According to GGA-PBEsol, LuInGa2N4 in P3m1 has a mh* (harmonic average over directions) of 0.686 m₀, a VRH shear modulus G of 55.72 GPa, an aggregate Young's modulus Y (VRH) of 148.6 GPa, an elastic constant C11 of 239.4 GPa and an elastic constant C12 of 101.1 GPa.
At the SevenNet-0 (machine-learned potential) level, orthorhombic Eu2Ag2Al in No. 71 shows an incompressibility of 44 GPa.
At the HSE level, tetragonal WNb2Si2 in No. 127 shows an E_f of -0.6 eV atom⁻¹.
At the MS0 level, orthorhombic Sc3As2S in No. 71 (-3% equibiaxial strain in (100)) shows a strain-induced change in total energy of 25.25 meV/atom and an average in-plane stress (tensile positive) of -6.535 GPa.
At the HSE level, tetragonal Rb2CdF2Cl2 in No. 139 (at 4.5 GPa) (remark: without LO-TO splitting) shows a highest Γ-point phonon frequency of 380 cm^-1.
At the PBEsol+DMFT level, AgNi5 in Pmmm shows a max. long-lived d moment (PM state) of 0.387 Bohr magnetons, a largest instantaneous d-shell moment m_inst of 1.045 Bohr magnetons and a quasiparticle mass renormalization of 2.486.
According to r²SCAN, cubic SrCaSi in No. 216 has a computed direct band gap of 0.656 eV.
At the r²SCAN+D3(BJ) level, MgSnO2 in I4mm (+0.5% biaxial strain in the (100) plane) shows a volume per atom of 17 Å^3/atom.